Computed values

compound	symmetry	system	method	remark	thermal conductivity (lattice part, 200 K) [W/(m K)]	thermal conductivity (lattice part, 400 K) [W/(m K)]	thermal conductivity (lattice part, 600 K) [W/(m K)]
4H-silicon carbide	-	O_C defect, 4H polytype, off-center O on the hexagonal C site, neutral charge state, defect concentration 1×10²⁰ cm⁻³, directionally averaged	PBEsol (partly with r2SCAN force constants) + T-matrix and Boltzmann transport	the same calculation in r2SCAN missed its lab check; from a small supercell, whose images affect the defect strongly	250	119	82.9
β-Ga2O3	C2/m	Ca on Ga's site, octahedral Ga site, charge -1, no free-carrier scattering, 1e20 defects/cm³, averaged over directions	PBEsol (partly with r2SCAN force constants) + T-matrix and Boltzmann transport	the same calculation in r2SCAN missed its lab check on dopants that give free carriers; the defect's scattering is probably a little low	23.8	11.2	7.44
zinc-blende indium phosphide	-	F_P defect, uncharged, F shifted off its lattice site, akin to an interstitial next to a vacancy, 1E20 defects per cm³	PBEsol (partly with r2SCAN force constants) + T-matrix and Boltzmann transport	the same calculation in r2SCAN missed its lab check; rough, as an atom is too loosely held to be harmonic	16.4	10.1	7.44
carbon (C)	Fd-3m	Cr_C defect, charge state 0, 2 unpaired spins, defect concentration 1e20 cm⁻³	HSE06 (partly with r2SCAN force constants) + T-matrix and Boltzmann transport	the same calculation in r2SCAN missed its lab check; leaves out scattering by the defect's spin or reorientation; from a small supercell, whose images affect the defect strongly	1050	538	463
wurtzite gallium nitride	-	Bi_Ga defect, defect charge q = 0, n_def = 1 × 10^20 cm^-3, orientation-averaged	r2SCAN + T-matrix and Boltzmann transport	this method missed its lab check	102	67.0	51.5
wurtzite aluminum nitride	-	Mo_Al defect, +3 charge state, 1 × 10²⁰ defects per cm³, excluding scattering by free carriers, isotropic average	r2SCAN + T-matrix and Boltzmann transport	this method missed its lab check on dopants that give free carriers; the defect's scattering is probably a little low	174	96.3	71.0
α-alumina	R-3c	Ni_Al defect, isotropic average, defect density 1e20 cm-3, -1 charge state, 2 unpaired spins, electron-phonon scattering not included	HSE06 (partly with r2SCAN force constants) + T-matrix and Boltzmann transport	the same calculation in r2SCAN missed its lab check on dopants that give free carriers; the defect's scattering is probably a little low; leaves out scattering by the defect's spin or reorientation	57.1	23.2	15.2
magnesium oxide (MgO)	Fm-3m	Ce_Mg defect, 1E20 defects/cc, defect charge +2, free-carrier scattering off	r2SCAN + T-matrix and Boltzmann transport	this method missed its lab check on dopants that give free carriers; the defect's scattering is probably a little low	47.3	27.2	18.8